formula; symmetry; system; theory; remark; pair association energy (negative favors association) [eV]
Si7P; R-3m; far pair; DFT-r2SCAN; doubtful: it includes the strain energy of another functional's geometry; 0.041
ZrSn3AsTe7; R-3m; middle pair; DFT-PBE; doubtful: it includes the strain energy of another functional's geometry; -0.042